First-principles data

Formula & Case & Functional & Remark & Harmonic wavenumber [cm-1] \\
\hline
β-Si$_3$N$_4$(0001) (NH$_2$: 6.0 nm⁻², NH: 6.0 nm⁻²) & band of the scissor of NH2 bonded to two Si (one mode per cell) at the reacting site before the step N-MoF5* + NH3 → N-MoF4(NH2)* + HF (earlier: MoF6 binds at N-H and loses F as HF; one surface proton had also moved), 1.5 nm² supercell & PBEsol & such values missed their lab check in r2SCAN+rVV10 & 1530 \\